DFT results

Calculations on CrMnB8 (P2/m, no. 10) with DFT (LDA) (remark: doubtful: it includes the strain energy of another functional's geometry) yield a formation energy of -0.34 eV per atom.

Calculations on ScSbGe2Te2 (P4mm, no. 99) ((001) in-plane biaxial strain of -1%) with DFT-PBE yield a calculated electronic band gap of 0.00 eV.

Calculations on TiGe3O8 (C2/m) (on the lattice of SnGe3O8) with DFT-r2SCAN yield a calculated direct gap Eg,dir of 2.138 eV.

With DFT-PBEsol, we obtain for Ba3Hf2Te7 (I4/mmm, no. 139) a formation energy of -1.19 eV per atom.